DFT results

La3ThAs4 (lanthanum thorium arsenide) (space group Cmmm, orthorhombic), species: O2, start: crystal / r2SCAN (remark: the crystal is unstable) / energy release (−ΔE) on reactive uptake of O2 9.91 eV per molecule